Computed values

[r2SCAN+rVV10] amorphous GeS2, reaction S-S + HCl → S-Cl + H-S of one molecule with one S-S bond, at one 2.05 Å bond picked for a low transition state, with the attacked S bonded to 1 S and 1 Ge, and the leaving S to 1 S and 1 Ge at an angle of 100° to the bond, in the product (remark: a learned potential made the glass; the attacked bond doesn't fully break): attacked sulfur to leaving sulfur distance = 2.48 Å, S–Cl distance (attacked atom to the molecule's Cl) = 2.15 Å, d(Cl_molecule–H_transferred) = 5.11 Å, separation between the departing sulfur and the hydrogen being transferred = 1.36 Å